Calculated properties

1. third transition state in the aqueous oxidation of the Si-Si bond of SiF-Si across the dimer of a nine-atom cage cut from Si(100) and capped with H (a cluster model of silicon) by HO2⁻, 3 further explicit waters, etchant at 1 mol/L, multistep oxidation; at this point: Si-O forms, O-O breaks and 2 H transfers: ωB97M-V/SMD//B3LYP-D4 Wiberg index of the scissile Si–Si bond to the leaving group 0.03, IAO atomic charge at the Si centre 1.12 e, charge of the departing Si atom in the intrinsic atomic orbital basis -0.34 e
2. third transition state in the aqueous cleavage of the Si-Si bond of SiH(OSiH3)(SiH3)-SiH3 (a cluster model of silicon's native oxide) by water, 3 further explicit waters, in pure water, associative path; at this point: Si-Si breaks and 2 H transfers: ωB97M-V/SMD//B3LYP-D4 Wiberg index of the scissile Si–Si bond to the leaving group 0.15, IAO atomic charge at the Si centre 1.15 e, charge of the departing Si atom in the intrinsic atomic orbital basis -0.26 e
3. the first intermediate in the aqueous cleavage of the Si-Si bond of SiH2F-SiH3 (a cluster model of silicon) by OH⁻, 3 further explicit waters, etchant at 1 mol/L, associative path; at this point: adduct: ωB97M-V/SMD//B3LYP-D4 Wiberg index of the scissile Si–Si bond to the leaving group 0.94, IAO atomic charge at the Si centre 0.92 e, charge of the departing Si atom in the intrinsic atomic orbital basis 0.29 e, bond order (Wiberg) of the new Si–O linkage 0.52
4. transition state in the aqueous oxidation of the Si-Si bond of Si(OH)3-SiH3 (a cluster model of silicon) by HOCl, 3 further explicit waters, etchant at 1 mol/L, one-step oxidation; at this point: 2 Si-O bonds form, Si-Si breaks, O-Cl breaks and 3 H transfers: ωB97M-V/SMD//B3LYP-D4 Wiberg index of the scissile Si–Si bond to the leaving group 0.85, IAO atomic charge at the Si centre 1.53 e, charge of the departing Si atom in the intrinsic atomic orbital basis 0.28 e, Wiberg bond order (WBO) of the forming silicon–oxygen bond 0.32